With r2SCAN+D3(BJ), we obtain for ZnN6 (space group P21/c) (+1% biaxial strain in the (001) plane) a volume of 13.6 Å³ per atom.
Calculations on Ti5Cr (space group P-1) with r2SCAN meta-GGA (remark: without LO-TO splitting) yield a highest zone-center phonon frequency of 268 cm⁻¹.